Simulation summary

Within r²SCAN+rVV10, polar orthorhombic HfO2 (space group 29) with cation-site Sc at 6.25% and compensating O vacancies on 1.56% of the O sublattice (stress-free, one quasi-random Hf30Sc2O63 cell) (remark: not checked against measurements) is found to have a mean optical permittivity of 4.70. Within B3LYP-D4/C-PCM, the first transition state in the aqueous cleavage of the Ge-N bond of Ge(OH)3-NHGeH3 (a cluster model of germanium oxynitride) by acid hydrolysis with H3O⁺ (3 further explicit waters, etchant at 1 mol/L, associative path; at this point: Ge-O forms) is found to have a Ge-N distance (bond to the leaving group) of 1.928 Å, a magnitude of the imaginary frequency of 94 cm-1, a Ge-O distance (forming bond) of 2.825 Å and an angle between the forming bond and the bond to the leaving group of 169 degrees. An O atom (bonded to 1 In, 1 Ga and 1 Zn at 1.82 to 2.15 Å) in low-density a-InGaZnO4 (ρ = 5.24 g/cm³) (defect-free, quenched sample 7) was studied in HSE06 on r²SCAN geometries (remark: such values missed their lab check; a learned potential made the glass), where its quadrupole coupling C_Q of ¹⁷O equals 5.40 MHz. Within CCSD(T)//PBE0-D3(BJ), the gas-phase reaction ScCl2(NCO) → ScCl2 + NCO (remark: not checked against measurements) is found to have a bond dissociation enthalpy at 298 K of 511.6 kJ/mol. Within rev-vdW-DF2, MnP-type iridium monosilicide (space group Pnma, no. 62) (remark: has imaginary modes) is found to have a highest phonon frequency, without LO-TO splitting of 432 cm-1, a zero-point energy of 0.042 eV/atom and a vibrational entropy at 298 K per mole of formula units of 60.2 J/(mol K). Within rev-vdW-DF2, Ni(CH2CHCH2)Cp adsorbed on Si-terminated NiSi2(111) precovered with 5.2 I per nm² (1.15 nm² cell) (remark: this method missed its lab check on clean surfaces) is found to have a formation energy (against Ni(CH2CHCH2)Cp(g)) of -1.01 eV. Within a collision-limit estimate on PBE0-D3(BJ), the gas-phase reaction Zr(MeCp)Me3 → Zr(MeCp)Me2 + Me (remark: not checked against measurements) is found to have a log10 of an upper bound on the high-pressure rate constant in s⁻¹ (200 °C) of -13.8, a log10 of an upper bound on the high-pressure rate constant in s⁻¹ (300 °C) of -8.2 and a log10 of an upper bound on the high-pressure rate constant in s⁻¹ (400 °C) of -4.3. An N atom (bonded to H and 2 C, and to Si of the surface) of intact adsorbed HNEt2 on clean NiSi(010) (Pnma setting, b the shortest axis) (coverage 0.89 per nm²) was studied in r²SCAN ΔSCF on r²SCAN+rVV10 geometries (remark: not checked against measurements; the thin slab distorts; the surface is metastable, as it has a lower form), where its core-level N 1s binding-energy shift (relative to N bonded to H and 2 C in gaseous HNEt2, after adding the adsorbate-free surface's work function) equals 0.98 eV, its initial-state part of the N 1s shift (relative to N bonded to H and 2 C in gaseous HNEt2, after adding the adsorbate-free surface's work function) equals 3.79 eV and its final-state (screening) part of the N 1s shift (relative to N bonded to H and 2 C in gaseous HNEt2, after adding the adsorbate-free surface's work function) equals -2.81 eV. Within r²SCAN on r²SCAN+rVV10 geometries, reacted SOCl2 (split into OS (on Rh) and 2 × Cl (on Rh)) on bare (111)-oriented rhodium surface (coverage 1.01 per nm²) (remark: other products may be lower) is found to have a work function with the adsorbate of 5.59 eV. CN_ad → Cad + N_ad on the (110) surface of W was studied in rev-vdW-DF2 (remark: this method missed its lab check), where its activation barrier from the adsorbed reactant equals 1.50 eV. CH2CHCHCH2O* + O* -> CH2CHCHCHO* + OH* on Ir (211) was studied in optB88-vdW//rev-vdW-DF2 (remark: not checked against measurements), where its reaction energy (each species adsorbed separately) equals -0.31 eV. Within PBEsol ΔSCF on r²SCAN+rVV10 geometries, an F atom (in HF, which has no bond to the surface; bonded to H; donating an H bond to O) of reacted F2 (split into HF (with H from the slab, with no bond to the surface) and F (on N)) on β-Si3N4(0001) with 6.0 OH and 6.0 NH per nm² (coverage 0.67 per nm²) (remark: its lab check passed, but had no case like this; the surface is metastable, as it has a lower form; other products may be lower) is found to have a core-level F 1s binding energy (from the vacuum level of the adsorbate-free surface, calibrated to one measured line) of 691.61 eV. the gas-phase dissociative electron attachment e⁻ + Hf(NMe2)3(OMe) → Hf(NMe2)2(OMe) + NMe2⁻ was studied in r²SCAN-D4//ωB97X-D3(BJ) (remark: not checked against measurements), where its thermochemical threshold energy at 0 K equals 3.41 eV. Within scalar-relativistic LDA, an isolated system of two neutral technetium atoms (lowest electronic state found, classical scattering by the repulsive part of the potential, by centre-of-mass energy) (remark: not checked against measurements) is found to have a momentum-transfer cross section (at 100 eV) of 4.30 Å², a momentum-transfer cross section (at 300 eV) of 2.95 Å², a momentum-transfer cross section (at 1000 eV) of 1.75 Å² and a momentum-transfer cross section (at 3000 eV) of 0.940 Å². Within r²SCAN+rVV10, the reaction C3H7O* → C3H6O + H* at a full inhibitor layer of isopropanol (bound by iPrOH → C3H7O* + ½ H2; 3.8 per nm²) on Ru (0001), bare (1.57 nm² cell) is found to have a Bader charge of the reacting C atom at the transition state of 0.89 e, a Bader charge of the reacting O atom at the transition state of -1.20 e and a Bader charge of the reacting H atom at the transition state of -0.23 e. Within scalar-relativistic r²SCAN, a two-atom system of uncharged Ir and Tl in free space (lowest electronic state found, spin-unrestricted) is found to have a net number of unpaired spins (1.8 Å apart) of 2, a net number of unpaired spins (2 Å apart) of 2, a net number of unpaired spins (2.2 Å apart) of 2 and a net number of unpaired spins (2.4 Å apart) of 2. A lanthanum atom occupying a zirconium lattice site (La_Zr) in ordered Hf0.5Zr0.5O2 (space group Pc, no. 7) (polar orthorhombic phase, Hf and Zr in alternate (001) planes, charge 0, spin 1/2, about C1 symmetry, nucleus: O with 1 Zr at 2.12 Å, 2 Hf at 2.13 to 2.24 Å and 1 La at 2.44 Å, 4.67 Å from the atom with the most spin) was studied in HSE06 (remark: a lower, rearranged state exists), where its principal ¹⁷O hyperfine value (smallest in size) equals -0.96 MHz, its principal ¹⁷O hyperfine value (middle in size) equals -0.97 MHz, its principal ¹⁷O hyperfine value (largest in size) equals -9.07 MHz and its core-polarization part of the isotropic ¹⁷O hyperfine coupling equals 2.24 MHz. Within rev-vdW-DF2, the band of the antisymmetric C-H stretch of CH3 bonded to Si (6 modes per cell) at the reacting site after the step O-H* + SiMe3(OEt) → O-SiMe3* + EtOH on SiO2 (amorphous, surface OH: 4.1 nm⁻²) (1.5 nm² cell) (remark: not checked against measurements; one small patch, and a learned potential made the glass; the product may have lower forms) is found to have an infrared intensity (per cell, field normal to the surface) of 8.3 km/mol. Within r²SCAN-D4//ωB97X-D3(BJ), the gas-phase dissociative ionization e⁻ + Ir(EtCp)(cod) → Ir(EtCp)⁺ + cod + 2 e⁻ (cod: 1,5-cyclooctadiene) (remark: not checked against measurements) is found to have a thermochemical threshold energy at 0 K of 11.64 eV. Within binary-encounter-Bethe (BEB) theory on Hartree-Fock orbitals with an ωB97M-V threshold, gaseous ZnCl(OAc) (name: (acetato)chlorozinc) (remark: not checked against measurements) is found to have a peak total electron-impact ionization cross section of 12.2 Å² and an electron energy at the peak of the ionization cross section of 87 eV. the third transition state in the aqueous cleavage of the Ge-Ge bond of GeHF2-GeH3 (a cluster model of germanium) by HF (3 further explicit waters, etchant at 1 mol/L, associative path; at this point: H transfer) was studied in ωB97M-V/SMD//B3LYP-D4, where its intrinsic atomic orbital charge on the central Ge equals 1.71 e and its intrinsic atomic orbital charge on the leaving Ge equals -0.24 e. Within r²SCAN+rVV10, the MoSe2/MoSe2/WSe2 trilayer (bottom to top) with AbA BaB AbA stacking (sites lettered from the bottom, anions in capitals, strained to a common lattice) (remark: not checked against measurements) is found to have a valence band maximum relative to the vacuum above (at Γ) of -5.222 eV, a share of the valence band maximum on layer 1 from the bottom of 14 %, a share of the valence band maximum on layer 2 from the bottom of 54 %, a share of the valence band maximum on layer 3 from the bottom of 33 %, a conduction band minimum relative to the vacuum above (at 0.53 of the way from Γ to K) of -4.024 eV and a share of the conduction band minimum on layer 1 from the bottom of 38 %. Within r2SCAN, polar orthorhombic (Pca21) HfO2 with Al on 6.25% of the cation sites and Nb on 6.25% of the cation sites ((001) film at 0% biaxial strain, one quasi-random Hf28Al2Nb2O64 cell, single domain, axis 1 the long one and 3 along the polarization as counted from fluorite) (remark: not checked against measurements) is found to have an elastic constant C44 of 90 GPa, an elastic constant C55 of 72 GPa and an elastic constant C66 of 119 GPa. SiBrI2 adsorbed on Si-terminated NbSi2(10-12) was studied in RPBE//rev-vdW-DF2 (remark: the same calculation in rev-vdW-DF2 missed its lab check), where its formation energy (against HBr(g), SiH4(g), HI(g) and H2(g)) equals -2.22 eV. The reaction Ga* + 3 F* + Al(CH3)3(g) → Ga vacancy + GaF2(CH3)(g) + AlF(CH3)2(g) at a top Ga atom (originally bonded to 6 F) on GaF3(01-12) at its sixfold site (2.01 nm² cell) was studied in RPBE//r²SCAN+rVV10 (remark: r2SCAN+rVV10 missed its lab check on which materials etch), where its overall reaction energy per atom removed equals 0.49 eV. The reaction Mg-O + H2O → Mg-OH + H-O of one molecule with one Mg-O bond in vitreous CaMgSi2O6 (at one 2.02 Å bond picked for a low transition state and for a low product, with the attacked Mg bonded to 5 O, and the leaving O to 1 Si, 1 Mg and 1 Ca at angles of 88° and 118° to the bond) was studied in PBE0-D3(BJ) on r²SCAN+rVV10 geometries (remark: barely checked against measurements; a learned potential made the glass; other bonds change too; probably about 0.2 eV too low, to judge by coupled cluster on molecules; the search is unsure in glasses with a metal; includes the molecule's move from another atom, where it may react more easily; the attacked bond doesn't fully break), where its activation barrier (from the molecule's lowest state beside the bond) equals 0.35 eV. Within optB88-vdW//rev-vdW-DF2, the reaction SiBr2N(CH3)2* → N(CH3)2* + SiBr2* on Si-terminated C49-TiSi2(021) (axes a < c < b) (remark: the same calculation in rev-vdW-DF2 missed its lab check) is found to have an activation barrier from the adsorbed reactant of 0.37 eV. The reaction Mo(NMe2)4 → Mo(NMe2)3* + NMe2* (with further changes of bonds; Mo(NMe2)4 = tetrakis(dimethylamido)molybdenum) on Cu2O(100) with a bridging OH density of 5.6 nm⁻², as a model of the native oxide on Cu (1.43 nm² cell) was studied in r²SCAN+rVV10 (remark: this method missed its lab check on barriers; a lower path may exist; its electronic state is in doubt), where its activation barrier (from the adsorbed state) equals 0.70 eV and its transition-state energy (relative to the separated reactants) equals -0.41 eV. an Al(CH3)2 surface species on the mixed Al–Ni termination of NiAl(110) with cyclopentadienyl (Cp) preadsorbed at an areal density of 2.4 nm⁻² (1.64 nm² cell) was studied in optB88-vdW//rev-vdW-DF2 (remark: the same calculation in rev-vdW-DF2 missed its lab check on clean surfaces; the search may have missed a lower arrangement of the layer; the clean surface's cell may differ in width), where its change in adsorption energy from the clean surface (positive if weaker) equals 0.04 eV. Within r2SCAN, InGaZnO4 (R3m) doped with niobium to 7.7×10²⁰ atoms/cm³ (6.25% of the zinc sites) (crystal with Ga and Zn in separate layers, periodic array of neutral dopants, at the undoped r2SCAN lattice, no spin-orbit coupling) (remark: not checked against measurements; dopant states pin the Fermi level, so the carrier count is an estimate) is found to have a share of the conduction band edge on Nb of 0.3 % and a spin splitting of the conduction band edge (minority minus majority) of 0.013 eV. Within ωB97X-D3(BJ), gaseous CoS2⁻ (quintet, anion of: cobalt disulfide) (remark: a ground state's spin is unsure) is found to have a Co-S distance (center to ligand) of 2.060 Å and a S-Co-S angle of 180 degrees. Within scalar-relativistic LDA, an isolated pair of neutral C and Ne atoms (lowest electronic state found, classical scattering by the repulsive part of the potential, by centre-of-mass energy) (remark: not checked against measurements) is found to have a momentum-transfer cross section (at 100 eV) of 1.33 Å², a momentum-transfer cross section (at 300 eV) of 0.714 Å², a momentum-transfer cross section (at 1000 eV) of 0.286 Å² and a momentum-transfer cross section (at 3000 eV) of 0.0951 Å².